First-principles data

compound & symmetry & system & functional & result & expt. \\
\hline
Ag2CdGeS4 & I-4 & - & HSE & theoretical energy band gap 1.94 eV & Ag2CdGeS4 (orthorhombic, Pna2_1, Pna21): band gap = 2.32 eV \\
Ta4GaC3 & P63/mmc & interstitial Li & r²SCAN & binding energy Eb of one inserted Li atom -1.26 eV; single-Li insertion potential -1.26 V; change in cell volume induced by one extra lithium atom 6.5 Å³; Δμ_tot of the cell upon incorporation of a single Li atom 0.00 Bohr magnetons & - \\